Calculated properties

| formula | space group | method | result |
|---|---|---|---|
| CaY₂Au₄Al | R3̄m | r2SCAN meta-GGA | average Ca Bader charge 1.39 e; average Y Bader charge 1.76 e; average Au Bader charge -1.48 e; average Al Bader charge 1.04 e |
| RbHfTiN₃ | Cmcm | r2SCAN meta-GGA | average Rb Bader charge 0.73 e; average Hf Bader charge 2.33 e; average Ti Bader charge 2.03 e; average N Bader charge -1.70 e |
| YMnCoGe2 | I-4m2 | r2SCAN meta-GGA | average Y Bader charge 1.69 e; average Mn Bader charge 0.45 e; average Co Bader charge -0.25 e; average Ge Bader charge -0.95 e |
| Y₂Ir₂ZnAl | Ibam | r2SCAN meta-GGA | average Y Bader charge 1.70 e; average Ir Bader charge -2.68 e; average Zn Bader charge 0.14 e; average Al Bader charge 1.83 e |
| LaSc₂Ga₃ | P4/mmm | r2SCAN meta-GGA | average La Bader charge 1.11 e; average Sc Bader charge 1.40 e; average Ga Bader charge -1.30 e |
| Hf₂Pt₃Au | P4mm | r2SCAN meta-GGA | average Hf Bader charge 1.94 e; average Pt Bader charge -1.04 e; average Au Bader charge -0.76 e |
| La₅Pb₃As | P6₃/mcm | r2SCAN meta-GGA | average La Bader charge 1.41 e; average Pb Bader charge -1.80 e; average As Bader charge -1.64 e |
| MnCr₂F₈ | I4̄2m | r2SCAN+U | average Mn Bader charge 1.72 e; average Cr Bader charge 2.09 e; average F Bader charge -0.74 e |
| YHf₃Ru₄ | R3̄m | r2SCAN meta-GGA | average Y Bader charge 1.54 e; average Hf Bader charge 1.55 e; average Ru Bader charge -1.55 e |
| BaNi₂Ge₂ | C2/m | r2SCAN meta-GGA | average Ba Bader charge 1.29 e; average Ni Bader charge -0.30 e; average Ge Bader charge -0.35 e |
| YAg₂InS₄ | Imma | r2SCAN meta-GGA | average Ag Bader charge 0.51 e; average Y Bader charge 2.04 e; average In Bader charge 1.40 e; average S Bader charge -1.12 e |
| Y2Ir5SnSi2 | P4/mbm | r2SCAN meta-GGA | average Y Bader charge 1.81 e; average Ir Bader charge -1.30 e; average Sn Bader charge 0.71 e; average Si Bader charge 1.08 e |
| Sr₂BiGaO₆ | I4/m | r2SCAN meta-GGA | average Sr Bader charge 1.63 e; average Bi Bader charge 2.59 e; average Ga Bader charge 2.03 e; average O Bader charge -1.31 e |
| Ti₇Rh | Immm | r2SCAN meta-GGA | average Ti Bader charge 0.31 e; average Rh Bader charge -2.16 e |
| Mg₁₄NiBi | P6̄m2 | r2SCAN meta-GGA | average Ni Bader charge -3.56 e; average Bi Bader charge -2.53 e |
| Sr₄AgZn | P4/mmm | r2SCAN meta-GGA | average Sr Bader charge 0.95 e; average Ag Bader charge -1.88 e; average Zn Bader charge -1.92 e |
| Ba₃Au₄Zn₇ | C2/m | r2SCAN meta-GGA | average Ba Bader charge 1.29 e; average Au Bader charge -1.06 e; average Zn Bader charge 0.05 e |
| LaNi₃Pt₂ | Cmmm | r2SCAN meta-GGA | average La Bader charge 1.64 e; average Ni Bader charge 0.00 e; average Pt Bader charge -0.82 e |
| CaGa₂Cl₈ | C2/c | r2SCAN+rVV10 | average Ca Bader charge 1.64 e; average Ga Bader charge 1.66 e; average Cl Bader charge -0.62 e |
| PdPt₃Ga₂ | Pmc2₁ | r2SCAN meta-GGA | average Pd Bader charge -0.18 e; average Pt Bader charge -0.53 e; average Ga Bader charge 0.89 e |
| Sr₂Ag₅In₄ | Fmmm | r2SCAN meta-GGA | average Sr Bader charge 1.40 e; average Ag Bader charge -0.48 e; average In Bader charge -0.09 e |
| Cs₄La₃AcTe₈ | R3̄m | r2SCAN+rVV10 | average Cs Bader charge 0.76 e; average La Bader charge 1.77 e; average Ac Bader charge 1.92 e; average Te Bader charge -1.29 e |
| Zr2WIn | P4/mmm | r2SCAN meta-GGA | average Zr Bader charge 1.20 e; average W Bader charge -1.44 e; average In Bader charge -0.95 e |
| Li2NpMo2O10 | P-1 | r2SCAN+U | average Li Bader charge 0.92 e; average Np Bader charge 2.95 e; average Mo Bader charge 2.79 e; average O Bader charge -1.04 e |